Computed values

clean c-TaN(100) with a distorted structure, surface Ta atom (bonded to 5 N, and to O and C of the adsorbate; 0.6 Å below the adsorbate-free surface's top heavy atom; one of 2 alike) beside intact adsorbed Mo(CO)6, adsorbate coverage of 0.65 per nm²
functional: r2SCAN on r2SCAN+rVV10 geometries
remark: the thin slab distorts; the surface is metastable, as it has a lower form
Bader charge of Ta (ground state): 2.03 e
Bader charge of Ta (with the core hole, counting its charge): 1.53 e